Simulation summary

Compound, Space group, System, Functional, Remark, Result
aluminium arsenide, F-43m, "Be_Al at the Al core of the perfect 60° dislocation, Burgers vector 1/2⟨110⟩, line along ⟨110⟩, glide plane (111), core structure: glide set, with a 5/7 ring and a single period, one defect per 16.1 Å of line", r²SCAN, -, "nearest-neighbor distance of Be at the dislocation core, charge state -1 2.16 angstrom; q_Löwdin(Be) at the dislocation core, defect charge q = -1 1.33 e; distance of the lowest-energy site from the dislocation core centre, charge state -1 1.1 angstrom; excess Voronoi volume of its most stable site in the clean dislocation core, for charge state -1 18.6 %"
elemental silicon, Fd-3m, "Lomer edge dislocation with an Be interstitial, Burgers vector 1/2⟨110⟩, line along ⟨110⟩, glide plane (001), core structure: 5/7 ring, one defect per 15.4 Å of line", r²SCAN, the crystal between the cell's cores is strongly sheared, "nearest-neighbor distance of Be at the dislocation core, charge state 0 2.06 angstrom; q_Löwdin(Be) at the dislocation core, defect charge q = 0 1.22 e; distance of the lowest-energy site from the dislocation core centre, charge state 0 2.4 angstrom; excess Voronoi volume of its most stable site in the clean dislocation core, for charge state 0 9.9 %"